DFT results

Crystal  System  Functional  Remark  Contact hyperfine coupling to the Zn-67 nucleus [MHz]  Smallest-magnitude principal component of the zinc-67 hyperfine interaction [MHz]  ⁶⁷Zn HFC tensor principal value of intermediate magnitude [MHz]  ⁶⁷Zn hyperfine coupling A_zz (largest-magnitude principal value) [MHz]
a-InGaZnO4  Zn atom (neighbours O at 1.88, 1.94 and 1.97 Å; nearest metal Zn at 2.95 Å; 2.09 Å from the defect) at an O vacancy (charge +1; the missing O was bonded to 1 In, 1 Ga and 1 Zn; nearest metals In at 1.9 Å, Zn at 2.1 Å, Ga at 2.3 Å, In at 3.0 Å and In at 3.4 Å)  LAK on r2SCAN geometries  not checked against measurements; a learned potential made the glass; it may ionize in a larger cell; the isotropic part lacks core polarization; this form is never the stable one in HSE06  96.0  89.0  93.0  107